Calculated properties

At the TASK level, interstitial-type H defect near the interface of a monoclinic HfO₂(001) layer on non-crystalline SiO₂ (in monoclinic-phase HfO₂ at 5.6 Å from interface 2, the +1 state bonding to 1 O and the -1 state to 3 Hf) (remark: one site in one model; shallow levels aren't counted; its depth differs with its charge) shows a stable charge state (EF at VBM of monoclinic HfO₂) of 1 e and a stable charge state for a Fermi level at the conduction band bottom of monoclinic HfO₂ of -1 e.